Calculated properties

According to r2SCAN meta-GGA, a C_i-V_Cu pair in copper dialuminide (CuAl2) [I4/mcm, #140] (remark: not checked against measurements) has a formation energy relative to the most stable C site in the extreme Cu-rich limit, where a native defect has zero formation energy of 0.93 eV, a formation energy relative to the most stable C site in the extreme Al-rich limit, where a native defect has zero formation energy of 0.04 eV and a ΔEf relative to the most stable C site (midpoint chemical potentials) of 0.49 eV. At the RPBE level, the defect formed when C substituted on the Al site rearranges in Al-Ca compound Al4Ca [I4/mmm, #139] (initial position: Al(4d)) (remark: not checked against measurements; a host atom left its site as it relaxed; may depend on the cell's size) shows a formation energy relative to the most stable C site in the extreme Al-rich limit, where a native defect has zero formation energy of 0.66 eV, a formation energy relative to the most stable C site in the extreme Ca-rich limit, where a native defect has zero formation energy of 0.33 eV and a ΔEf relative to the most stable C site (midpoint chemical potentials) of 0.34 eV. According to RPBE, C_i in Cu-Al compound Cu2Al3 [P-3m1, #164] (displacing one Cu atom from its lattice site) (remark: not checked against measurements; a lower pair with a displaced host atom isn't counted) has a formation energy relative to the most stable C site in the extreme Cu-rich limit, where a native defect has zero formation energy of 0.30 eV, a formation energy relative to the most stable C site in the extreme Al-rich limit, where a native defect has zero formation energy of 0.59 eV and a ΔEf relative to the most stable C site (midpoint chemical potentials) of 0.43 eV. According to DFT (PBEsol), a C_i-V_Ti pair in titanium disilicide (TiSi2) [Cmcm, #63] (remark: not checked against measurements; only metastable, as the same atoms are lower as a pair) has a formation energy relative to the most stable C site in the extreme Ti-rich limit, where a native defect has zero formation energy of 3.10 eV, a formation energy relative to the most stable C site in the extreme Si-rich limit, where a native defect has zero formation energy of 0.08 eV and a ΔEf relative to the most stable C site (midpoint chemical potentials) of 1.20 eV.